Computed values

DFT-r2SCAN run on InGaZnO4 (amorphous, low density, 5.53 g/cm³), In atom (bonded to 5 O; 2.70 Å from the defect) at interstitial H (charge -1; as a hydroxyl; nearest metals Ga at 2.4 Å, In at 2.6 Å, In at 2.7 Å, Ga at 2.7 Å and Ga at 2.9 Å) (remark: not checked against measurements; a learned potential made the glass; metals trap two of the electrons, and in HSE06 such forms are almost never as stable as charge +1; without the cell's charged background, about 0.2 eV higher per unit of positive charge; with the core hole its sign may differ) finished: initial-state contribution to the In 1s binding energy shift from the average over In atoms in the defect-free film = -0.21 eV, In 1s BE shift (initial state only, same atom, defective minus pristine) = 0.05 eV